Calculated properties

Compound & Space group & System & Theory & Remark & Result \\
\hline
(11-20) trigonal InGa2PSb2 surface & P3m1, trigonal & 6.5 Å slab & GGA-PBE & - & calculated band gap 0.45 eV \\
(001) tetragonal ordered Zr0.2Ti0.8N surface & I4/m, tetragonal & 8.7 Å slab & LDA (VWN) & doubtful: it includes the strain energy of another functional's geometry & surface energy 1.70 J/m2 \\
rhombohedral ordered CdIn1.5Ga0.5O4 & R-3m, rhombohedral & - & GGA-PBE & - & bulk modulus 130 GPa \\
(11-20) rhombohedral Ga2CS surface & R3m, rhombohedral & 8.8 Å slab & GGA-PBEsol & - & surface energy 1.13 J/m2 \\
4H-SnS2 & P63mc & sheet, 1 layer & DFT-LDA & - & hole mass (harmonic mean over directions) 0.437 m_e \\
tetragonal Ti2CO2 & I-4m2, tetragonal & - & GLLB-SC & - & hole mass (harmonic mean over directions) 2.505 m_e \\
(11-20) rhombohedral C3Si5 surface & R3m, rhombohedral & 6.4 Å slab & r2SCAN meta-GGA & - & work function 4.86 eV \\
monoclinic ordered ZnS0.8Se0.2 & Cm, monoclinic & neutral Zn vacancy (VZn) (site 5 of 5), 30-atom supercell & GGA-PBE & doubtful & net spin moment of the cell 0.459 μB; largest spin moment on one atom 0.052 μB \\